Within r2SCAN+rVV10, Rh5As2 (Cmcm) is found to have a crystal density of 10.51 g cm⁻³, an energy relative to competing phases of 28 meV atom⁻¹, a cohesive energy of 5.45 eV/atom and a DOS at EF of 0.53 per eV per atom.
Within r2SCAN+U+rVV10, rhombohedral ZnMn2TeO6 (R3) is found to have a crystal density of 5.91 g cm⁻³ and an energy relative to competing phases of 44 meV atom⁻¹.